Calculated properties

Crystal; Space group; System; Theory; Remark; Result
amorphous In-Ga-Zn-O (In:Ga:Zn = 1:2:1); -; "O atom (bonded to 1 In and 2 Zn; to 2 In and 2 Zn without the defect; 2.75 Å from the defect) at an O vacancy (charge +2; the missing O was bonded to 1 In, 1 Ga and 1 Zn; nearest metals Ga at 1.9 Å, Zn at 2.1 Å, In at 3.0 Å, In at 3.1 Å and In at 3.4 Å)"; HSE06 on r2SCAN geometries; "such values missed their lab check; a learned potential made the glass; the structure isn't a minimum in HSE06; includes a lasting rearrangement of the glass"; quadrupole coupling C_Q of ¹⁷O 5.26 MHz
Al(CH3)3 adsorbed on Al-terminated γ-TiAl(110) precovered with 17.5 Al per nm²; -; supercell area of 1.37 nm²; optB88-vdW//rev-vdW-DF2; "the same calculation in rev-vdW-DF2 missed its lab check on clean surfaces; an adsorbed state may be short-lived"; "adsorption energy (negative if bound) -0.89 eV; change in adsorption energy from the clean surface (positive if weaker) 0.05 eV"
reaction CH3C(O)OOH + SiF3(SiH(SiH3)2) → CH3COOH + SiF3(OSiH(SiH3)2) in aqueous solution; -; in pure water, 1 M undissociated molecules, continuum solvation only; ωB97M-V/C-PCM//B3LYP-D4; checked against only a few measurements; Gibbs energy of reaction at 25 °C -514.0 kJ/mol
gas-phase reaction WOCl4(AsH3) → WOCl4 + AsH3; -; -; a collision-limit estimate on CCSD(T)//PBE0-D3(BJ); "not checked against measurements; at the collision or kT/h limit"; log10 of an upper bound on the high-pressure rate constant in s⁻¹ (200 °C) 13.0
cubic diamond (C); -; interstitial vanadium diffusion, path: the lowest for long-range travel, charge +1; HSE06; the same calculation in r2SCAN missed its lab check; "migration volume (positive if pressure raises the barrier) 0.6 Å³; slope of the migration barrier with tensile biaxial strain in the (001) plane -31 meV/%; slope of the migration barrier with tensile strain under uniaxial stress along [110] (minimum over orientations) -249 meV/%; slope of the migration barrier with tensile strain under uniaxial stress along [110] (maximum over orientations) 218 meV/%"
amorphous WO3 with one added La atom; -; q = +3, midgap Fermi level, mean over the most stable site in each supercell; r2SCAN+rVV10 on r2SCAN geometries; "not checked against measurements; a learned potential made the glass; the glass settled further in some cells"; "solution energy (against bulk La) -11.42 eV; solution energy (against a free La atom) -15.63 eV"
Si0.5Ge0.5(100)-(2×1), with one H on each dimer atom; -; etch step Cl2(g) → Cl (on a further Ge) + Cl (on a further Si), with the surface's Ge-Si parted (the first reaction of Cl2 near the Si-Ge dimer bond of (*GeH)(*Si)2SiH), at a site with one Si that starts bonded to H at 1.49, Si at 2.35, Si at 2.36 and Ge at 2.46 Å, 1.22 nm² cell; HSE06-D3(BJ)//r2SCAN+rVV10; "r2SCAN+rVV10 missed its lab check on barriers; a lower path may exist; another bond may react more easily; one random arrangement of the alloy"; "activation barrier (from the adsorbed state) 0.52 eV; transition-state energy (relative to the separated reactants) 0.27 eV; reverse barrier 3.44 eV; overall barrier (largest rise from any state to a later one) 0.52 eV"
CH2OH* → HCHO* + H* step on the (001) face of Al/Cu-terminated η2-CuAl, indexed with b < c < a; -; -; rev-vdW-DF2; this method missed its lab check; activation barrier from the adsorbed reactant 0.63 eV
SiHOC(CF3)(CHC(CF3)(O))* → SiOC(CF3)(CHC(CF3)(O))* + H* on Cu(111); -; -; harmonic transition-state theory on rev-vdW-DF2; "this method missed its lab check on barriers; a lower path, on which other bonds change too, may exist"; "log10 of the forward rate constant in s⁻¹ (200 °C) 6.9; log10 of the forward rate constant in s⁻¹ (300 °C) 8.1; log10 of the forward rate constant in s⁻¹ (400 °C) 8.9; log10 of the backward rate constant in s⁻¹ (300 °C, per site at unit coverages) 9.9"
3C-SiC (F-43m) containing 3.0×10²¹ cm⁻³ of substitutional Mg_C (6.25% of the C sublattice); -; ordered neutral dopants, r2SCAN lattice parameters of the pristine host, site symmetry 3m, spin-orbit coupling neglected; HSE06 on r2SCAN geometries; "not checked against measurements; another form is close in energy, and other methods may prefer it"; "shift on doping of the lowest level into which the valence band edge splits -0.362 eV; spectral weight of the lowest level into which the valence band edge splits 39 %; shift on doping of the second-lowest level into which the valence band edge splits -0.273 eV; spectral weight of the second-lowest level into which the valence band edge splits 24 %; shift on doping of the third-lowest level into which the valence band edge splits 1.649 eV; spectral weight of the third-lowest level into which the valence band edge splits 15 %"
O vacancy close to the o-HfO2(100)/a-Al2O3 heterointerface; -; layer: amorphous Al2O3, distance from interface 2: 3.9 Å, bonded atoms: 3 Al; HSE06; "one site in one model; a nearby site is lower; a lower state of another sort isn't counted; includes a wider rearrangement of the stack; not converged with the cell's size; a lower structure may be missing; this method missed its lab check; includes rebonding"; mass-weighted displacement ΔQ between the charge states (+2/0) 14.8 amu^½ Å
Ga2O3 in the amorphous phase; -; O atom (neighbours Ga at 1.86 Å (which has 5 O), Ga at 1.92 Å (6 O), Ga at 1.95 Å (5 O)), undefected host, quenched structure no. 7, broadening width 1 eV, energies corrected to reproduce the experimental peak in ZnO; r2SCAN with half a core hole; "such values missed their lab check; a learned potential made the glass"; "onset of the O K-edge absorption (where the cross-section reaches 0.25 Mb) 532.60 eV; centroid of the O K-edge absorption (over 528 to 548 eV) 539.76 eV; peak energy of the O K-edge absorption (1st of 4 peaks) 535.1 eV; peak energy of the O K-edge absorption (2nd of 4 peaks) 539.3 eV; peak energy of the O K-edge absorption (3rd of 4 peaks) 542.8 eV; peak energy of the O K-edge absorption (4th of 4 peaks) 546.8 eV"
WCl5 on fully dehydroxylated α-quartz SiO2(0001), closed by siloxane bridges; -; coverage 0.70 × 10¹⁴ cm⁻², molecular state; ωB97M-V//r2SCAN+rVV10; not checked against measurements; adsorption energy (negative if bound) -0.47 eV
Ge(111), with one H on each top Ge atom; -; etch step (*Ge)GeH2F + H2O(g) → *GeH + GeH2F(OH)(g) (H2O breaking the last Ge-Ge back bond), 1.25 nm² cell; transition-state theory on RPBE//r2SCAN+rVV10; r2SCAN+rVV10 missed its lab check on barriers; "log10 of the rate of crossing the barrier in s⁻¹ (from the gas at 1 Torr, per free site, 25 °C) -22.6; log10 of the rate of crossing the barrier in s⁻¹ (from the gas at 1 Torr, per free site, 250 °C) -12.0; log10 of the rate of crossing the barrier in s⁻¹ (from the gas at 1 Torr, per free site, 600 °C) -6.2"
diamond cubic Si; Fd-3m; Ge_{Si}-Pt_{Si} pair, total spin moment of 0 μB in the 0 charge state and 1 μB in the -1 charge state; HSE06; "the spin is unsure; the pair isn't bound at some charges"; "mass-weighted displacement ΔQ between the charge states (0/-1) 3.32 amu^½ Å; largest displacement of an atom between the charge states (0/-1) 0.20 Å"
amorphous In-Ga-Zn-O (In:Ga:Zn = 1:3:2); -; "In atom (bonded to 4 O and 1 H; to 5 O without the defect; 1.96 Å from the defect) at interstitial H (charge -1; as H on metal; nearest metals Zn at 1.8 Å, In at 2.0 Å, Zn at 2.0 Å, Ga at 3.1 Å and Zn at 3.6 Å)"; HSE06 on r2SCAN geometries; "such values missed their lab check, which had only other elements; a learned potential made the glass; usually not the lowest form at this charge; includes a lasting rearrangement of the glass"; quadrupole coupling C_Q of ¹¹⁵In 303 MHz
rearranged form of amorphous HfO2 with F, after adsorbing 5.0 HF per nm²; -; removal of one surface atom as H2O(g), 1.20 nm² cell; rev-vdW-DF2//r2SCAN+rVV10; "not checked against measurements; a rebuilt layer, which a real surface needn't reach; an upper bound; one patch of a glass that a learned potential made"; removal energy (at the easiest site found, with any ligands taken from the surface) 1.27 eV
Ga7AlAs8; F-43m; Rh on Ga's site, an ordered alloy, on the 4a site with 4 As neighbours at a mean 2.46 Å; r2SCAN with HSE06 band edges; unreliable, as a larger cell changes the relaxation energy greatly; "relaxation energy (hole capture at charge -1) 0.10 eV; mean phonon energy (hole capture at charge -1) 24 meV"
Co(0001) (clean surface); -; "W atom (in Cl3OW; bonded to O and 3 Cl, and to 3 Co of the surface) of reacted WOCl4 (split into Cl3OW (on Co) and Cl (on Co)), θ = 1.19 nm⁻²"; PBEsol ΔSCF on r2SCAN+rVV10 geometries; "its lab check passed, but had no case like this; its calibration, in a metal, may not carry over; other products may be lower; less sure for a transition metal in a compound"; core-level W 4f7/2 binding energy (from the Fermi level, calibrated to one measured line) 32.58 eV
TaN; Fm-3m; -; PBEsol on rescaled r2SCAN geometries; not checked against measurements; bulk ballistic conductance per area at 300 K (along [100]) 1.50 ×10¹⁵ S/m²
C-type Y2O3; -; Ge_{Y}-V_{O} pair, charge 0, spin 1/2, on the Y site with 6 O at a mean 2.28 Å, about C1 symmetry, nucleus: O with 1 Ge at 1.92 Å and 3 Y at 2.31 to 2.44 Å, 1.92 Å from the atom with the most spin; HSE06; this charge is never the stable one; net p spin on the atom (in its PAW sphere) 0.026 electrons
an α-In2Se3-type monolayer of AlGaSe2Te (Se-Al-Te-Ga-Se from the bottom); -; the polar form is the one with its fourfold metal below, in the reversed form with its fourfold metal above, on the polar form's lattice; PBEsol with spin-orbit coupling; "not checked against measurements; the polar form is unstable"; computed band gap 0.0 eV
reaction Al(N(CH3)2)3* → Al(N(CH3)2)2* + N(CH3)2* on Al-terminated RuAl(100) precovered with 1.9 (EtCp) per nm²; -; supercell area of 1.61 nm²; harmonic transition-state theory on rev-vdW-DF2; "this method missed its lab check on clean surfaces' barriers; the layer rearranges into a higher form than its reference, and a lower one may exist; the layer has a lower arrangement that the search missed; the search may have missed a lower arrangement of the layer; may be too fast, as any rise to the separated fragments isn't counted"; "log10 of the forward rate constant in s⁻¹ (200 °C) 4.4; log10 of the forward rate constant in s⁻¹ (300 °C) 6.0; log10 of the forward rate constant in s⁻¹ (400 °C) 7.1"
wurtzite GaN; P63mc; P on N's site next to interstitial H, net spin 1 μB at charge 0 and 0 μB at charge -1, in a metastable form at charge 0; HISS; "one charge is never the lowest (negative U); such values missed their lab check"; "relaxation energy (charge 0, from the geometry of charge -1) 0.76 eV; Huang Rhys factor (charge 0, from the geometry of charge -1) 18; effective phonon energy (charge 0, along the 0/-1 configuration coordinate) 39 meV; relaxation energy (charge -1, from the geometry of charge 0) 1.15 eV; Huang Rhys factor (charge -1, from the geometry of charge 0) 22; effective phonon energy (charge -1, along the 0/-1 configuration coordinate) 49 meV"
amorphous gallium-zinc oxide (1:1 Ga:Zn); -; O atom (bonded to 1 Ga and 3 Zn at 1.88 to 2.12 Å), defect-free, melt-quenched sample 7; LAK on r2SCAN geometries; "such values missed their lab check; a learned potential made the glass"; quadrupole coupling C_Q of ¹⁷O 1.54 MHz
aqueous oxidation of the Si-H bond of Si(OH)-H on an edge of a ten-atom cage cut from silicon and capped with H, as on a (100) face (a cluster model of silicon) by peracetic acid with HF; -; 1 mol dm⁻³ preassociated etchant, 3 further water molecules treated explicitly, oxidation in more than one elementary step; LC-ωPBE-D3(BJ)/SMD//B3LYP-D4; this method missed its lab check; "Gibbs energy of the reactant complex relative to the separated reactants (25 °C) 18.6 kJ/mol; Gibbs energy of the first transition state relative to the separated reactants (Si-O forms and 2 H transfers, 25 °C) 47.6 kJ/mol; Gibbs energy of the intermediate relative to the separated reactants (adduct, 25 °C) 32.0 kJ/mol; Gibbs energy of the second transition state relative to the separated reactants (H-O forms, Si-H breaks, O-O breaks and 4 H transfers, 25 °C) 113.4 kJ/mol; Gibbs energy of the product complex relative to the separated reactants (25 °C) -436.2 kJ/mol"
Ta at the Σ5 (310)[001] symmetric tilt grain boundary in fcc Ir; -; 1.07 solute atoms per nm²; r2SCAN; this method missed its lab check; segregation energy from its most stable site in bulk Ir (negative if bound) (most stable site) -0.35 eV
gas-phase ion-pair formation e⁻ + SbH2(NEt2) → SbH(NEt2)⁺ + H⁻ + e⁻; -; -; r2SCAN-D4//ωB97X-D3(BJ); not checked against measurements; thermochemical threshold energy at 0 K 8.40 eV
interface between SiO2 and Si(001) in model 3; -; Si dangling bond (backed by three Si, a centre of the Pb family) with added O near the interface, in the silicon, 0.9 Å away from interface 1; HSE06; "one site in one model; one charge is only metastable; a lower structure may be missing; the passivant also bonds to other atoms; includes a wider rearrangement of the stack; its rebonding leaves an atom further out short of a bond; this method missed its lab check"; transition level above valence band of Si (0/-1) 1.14 eV
3C-SiC; F-43m; point defect Be_{Si}, 3C polytype, charge -1, spin 1/2, about C3v symmetry, nucleus: Si with 4 C at 1.86 to 1.90 Å, 1.86 Å from the atom with the most spin, mean of 3 alike; PBEsol on HSE06 geometries; the isotropic part lacks core polarization; "isotropic ²⁹Si hyperfine coupling a 17.5 MHz; axial ²⁹Si hyperfine coupling b (A∥ = a + 2b) 0.22 MHz"
hydroxylated hexagonal La2O3(0001) with 10.0 × 10¹⁴ OH per cm²; -; band of the O-H stretch of weakly hydrogen-bonded OH bonded to three La (2 modes per cell) at the reacting site after the step O-H* + MoO2Cl2 → O-MoO2Cl* + HCl, 1.2 nm² surface cell; PBEsol; "not checked against measurements; one of several forms of this termination; the product may have lower forms; rough, from few k-points"; infrared intensity (per cell, summed over both in-plane directions) 250 km/mol
wurtzite ZnO; -; Ag_{Zn}-Li_{Zn} pair, charge 0, spin 1, about Cs symmetry, nucleus: Zn with 4 O at 1.96 to 1.98 Å, 3.28 Å from the atom with the most spin, mean of 2 alike; HSE06; the isotropic part lacks core polarization; "principal ⁶⁷Zn hyperfine value (smallest in size) -5.50 MHz; principal ⁶⁷Zn hyperfine value (middle in size) -5.98 MHz; principal ⁶⁷Zn hyperfine value (largest in size) -7.69 MHz"